Simulation summary

Crystal; System; Theory; Remark; Shorter of the two B-N distances involved in the reaction at the transition state [Å]; Reacting B-N distance at the transition state (longer of two) [Å]; Shorter of the two Hf-N distances involved in the reaction at the transition state [Å]; Reacting Hf-N distance at the transition state (longer of two) [Å]
a-Si3N4 with 4.3 NH2/nm² and 4.3 NH/nm²; "reaction N-[C6H12BO2]* + Hf(NMe2)4 → N-Hf(NMe2)3* + [C6H12BO2]NMe2 (Hf(NMe2)4 = tetrakis(dimethylamido)hafnium) at a full inhibitor layer of pinacolborane (bound by HBpin + H* → BC6H12O2* + H2; 1.7 per nm²), less one molecule per cell,, simulation cell cross-section 1.16 nm²"; r²SCAN+rVV10; "one patch of a glass that a learned potential made; the slab has a lower form"; 1.49; 2.58; 2.40; 2.58